Simulation summary

At the PBEsol on r2SCAN geometries level, cadmium substituting for carbon in niobium carbide [Fm-3m] (remark: not checked against measurements; the ideal crystal is unstable in this method) shows a defect formation energy of dissolved Cd, carbon chemical potential from diamond, Cd from its bulk of 5.88 eV.

At the PBEsol on r2SCAN geometries level, Hf on Al's site in ScAl [Pm-3m] (remark: not checked against measurements) shows a heat of solution of hafnium (references: bulk Hf and bulk Al) of 0.90 eV.

At the r2SCAN+rVV10 on rescaled r2SCAN geometries level, Cl trapped at a vacancy of Ti in Ti2AlN [P63/mmc] (Cl next to 3 Ti, one Al atom moved from its own site to a site of Ti, including the vacancy's formation, Cl taken from Cl2 gas, removed Ti referred to the pure element) (remark: not checked against measurements) shows a dissolution energy neglecting zero-point vibrations of 2.91 eV and an energy of solution corrected for zero-point vibrations using r2SCAN frequencies of 2.94 eV.

At the DD-PBE0 on r2SCAN geometries level, one Sn atom inserted into a silicon-rich a-SiN:H network containing 13% hydrogen (q = +4, midgap Fermi level, mean over the most stable site in each supercell) (remark: not checked against measurements; the glass is a bond-switching model) shows a solution energy referenced to the isolated Sn atom of 3.96 eV.